r2SCAN run on langbeinite-type K2Zn2(SO4)3 finished: elastic constant (C11) = 108 GPa, elastic constant (C12) = 38.3 GPa, elastic constant (C44) = 30.0 GPa
r2SCAN run on Sc-Hf-Ru-Rh compound ScHfRuRh (F-43m, cubic) finished: electrons per atom (filled shells, Rh 4d) = 8.3, band centre from the Fermi level (filled shells, Rh 4d) = -3.35 eV
r2SCAN run on Ti-Co-Pt compound Ti2CoPt (P2/m, monoclinic) finished: shear modulus = 61.9 GPa, Young's modulus = 166 GPa, Poisson ratio = 0.34, density = 10.1 g/cm³, hydrostatic bulk modulus = 168 GPa, universal anisotropy index = 0.30
r²SCAN+rVV10 run on ordered MgTe0.5S0.5 (P3m1, trigonal) finished: electron mass (in the ab plane) = 0.30 m_e, electron mass (along c) = 0.24 m_e
r2SCAN run on Sc-Ir-Sn compound Sc2Ir5Sn (Pbam, orthorhombic) finished: resistivity times mean free path along worst axis = 30.7 ×10⁻¹⁶ Ω m²
r2SCAN run on Be(OH)2 (P212121, orthorhombic) finished: electron mass (along c) = 0.53 m_e, electron mass (along b) = 0.55 m_e, electron mass (along a) = 0.55 m_e
r²SCAN+rVV10 run on francium gadolinium manganese selenide FrGdMnSe3 (Cmcm, orthorhombic) finished: electron density of states mass = 3.7 m_e, effective density of conduction states at 300 K = 1.8e+20 per cm³, distance to the next conduction band of its spin = 0.02 eV, hole mass = 3.8 m_e, hole density of states mass = 6.8 m_e, effective density of valence states at 300 K = 4.4e+20 per cm³
r²SCAN+rVV10 run on Mn2TeS6 (C2/m, monoclinic) finished: bulk modulus = 35 GPa